DFT results

Nb3Te5Se (No. 8) was studied in vdW-DF3-opt2 (remark: doubtful: it includes the strain energy of another functional's geometry), where its energy of mixing from NbSe2 and NbTe2 in the R3m structure equals 7.162 meV/atom.